Computed values

With HSE, we obtain for Sr2PO3F3 [Cc] a calculated lowest direct bandgap of 7.32 eV.